Simulation summary

Within r²SCAN, Sr(AsF$_{6}$)$_{2}$ [#221] is found to have an average QTAIM charge of Sr of 1.85 e, an average QTAIM charge of As of 3.27 e and an average QTAIM charge of F of -0.70 e.

Within HSE, C$_{20}$H$_{18}$N$_{4}$NiO$_{6}$ [#2] is found to have a calculated energy gap of 4.38 eV.

La$_{4}$RhSb [#15] was studied in r²SCAN, where its dip position in the reflection spectrum equals 460 nm and its R at the reflectance dip equals 42 %.

Co$_{5}$Ni$_{3}$ [#119] was studied in r²SCAN, where its N_3d(E$_{F}$) of Co in states/(eV·Co atom) equals 0.71 and its N_3d(E$_{F}$) of Ni in states/(eV·Ni atom) equals 0.55.

Within r²SCAN, CaMg2Au6 [Immm] is found to have an average QTAIM charge of Ca of 1.44 e, an average QTAIM charge of Mg of 1.63 e and an average QTAIM charge of Au of -0.78 e.

In4As3Se [I-42m] was studied in r2SCAN+rVV10, where its 5s-projected electron count per In site in the occupied bands equals 1.1, its occupied In 5s band center relative to the Fermi level equals -6.91 eV, its 5p-projected electron count per In site in the occupied bands equals 1.6, its 4s-projected electron count per As site in the occupied bands equals 1.5, its occupied As 4s band center relative to the Fermi level equals -12.01 eV and its 4p-projected electron count per As site in the occupied bands equals 3.7.

Cs$_{5}$GeP$_{3}$ [#62] was studied in HSE, where its calculated energy gap equals 1.52 eV.

Within r²SCAN, PmBi$_{2}$PuO$_{8}$ [#12] is found to have a minimum Pu–O interatomic distance of 1.86 Å, a minimum Bi–O interatomic distance of 2.12 Å and a minimum Pm–O interatomic distance of 2.35 Å.

PuOF [#129] was studied in r2SCAN+U, where its average QTAIM charge of Pu equals 2.18 e, its average QTAIM charge of O equals -1.35 e and its average QTAIM charge of F equals -0.83 e.

Within r2SCAN+U, YCu$_{3}$V$_{4}$O$_{12}$ [#12] is found to have a bare plasma frequency ω$_{pl}$ of 1.43 eV, a Fermi-surface rms average of v$_{F}$ of 2.49 ×10⁵ m/s, a product of resistivity and mean free path of 63.3 ×10⁻¹⁶ Ω m², a minimum unscreened plasma frequency of 0.62 eV, a maximum plasma energy ħω_p of 2.16 eV and a resistivity scaling figure of merit ρλ for the best axis of 28.5 ×10⁻¹⁶ Ω m².

C14H12O5 [P-1] was studied in r2SCAN+rVV10, where its elastic stiffness constant C$_{45}$ equals 4.5 GPa, its elastic stiffness constant C$_{46}$ equals 2.2 GPa and its elastic stiffness constant C$_{56}$ equals 0.2 GPa.

Within r²SCAN, Ru [#194] is found to have a N_4d(E$_{F}$) of Ru in states/(eV·Ru atom) of 0.99.

BiInO3 [Pna21] was studied in r²SCAN, where its splitting of the top two valence bands equals 0.00 eV.

Within r²SCAN, ZrRh$_{2}$Si$_{2}$ [#11] is found to have a minimum Rh–Si interatomic distance of 2.25 Å and a minimum Zr–Si interatomic distance of 2.90 Å.

Tl3Ce3VSe8 [R-3m] was studied in r2SCAN+rVV10, where its net magnetic moment μ equals 0.27 μB per atom.

Sr$_{3}$GaN$_{3}$ [#176] was studied in r²SCAN, where its E$_{hull}$ equals 0.0 meV atom⁻¹, its cohesion energy equals 4.03 eV/atom and its D$_{calc}$ equals 4.64 g/cc. Experimentally, it has a density of 4.616 g/cm³ (hexagonal, 235 K, X-ray density).

Ni$_{4}$Ag$_{2}$Si$_{7}$ [#12] was studied in r²SCAN, where its optical reflectivity R at 450 nm equals 49 %, its optical reflectivity R at 550 nm equals 53 %, its optical reflectivity R at 633 nm equals 50 % and its optical reflectivity R at 650 nm equals 50 %.

Ta$_{5}$Sn [#65] was studied in r²SCAN, where its calculated energy gap equals 0.00 eV.

Within r²SCAN, Nb2VFe [P4/mmm] is found to have an average Bader volume per Nb atom of 16.1 Å³, an average Bader volume per V atom of 12.4 Å³ and an average Bader volume per Fe atom of 15.3 Å³.

Within r²SCAN, Ba$_{2}$TmReO$_{6}$ [#225] is found to have a Re spin moment magnitude (with SOC, without 4f moments) of 0.90 Bohr magnetons and a total spin magnetization (SOC included, 4f moments excluded) of 1.93 μB per formula unit.

PrNi3In6 [Pmmn] was studied in r²SCAN, where its volume-normalised absorption cross-section of a small spherical particle in water over 400–700 nm equals 13 μm²/μm³ and its volume-normalised absorption cross-section of a small spherical particle in water over 700–1350 nm equals 5.5 μm²/μm³.

Within r²SCAN, FeIr$_{3}$ [#139] is found to have an optical reflectivity R at 450 nm of 71 %, an optical reflectivity R at 550 nm of 69 %, an optical reflectivity R at 633 nm of 67 % and an optical reflectivity R at 650 nm of 68 %.

Within r²SCAN, TiV [Pm] is found to have a 3d-projected electron count per Ti site in the occupied bands of 3.0, an occupied Ti 3d band center relative to the Fermi level of -1.31 eV, a 3d-projected electron count per V site in the occupied bands of 3.9 and an occupied V 3d band center relative to the Fermi level of -1.50 eV.

Na2Sc3Cl8 [Cm] was studied in HSE, where its calculated energy gap equals 1.51 eV.